Simulation summary

Task: estimate the r2SCAN+rVV10 result for AuTl$_{4}$Te$_{2}$I (#140) (NSP calculation).
Answer: density 9.00 g/cm³, cohesive energy 2.70 eV/atom and states at Fermi level 0.126 per eV per atom

Q: What does r2SCAN+rVV10 give for GaAcO$_{3}$ (#8)?
A: The energy of formation is -2.75 eV per atom.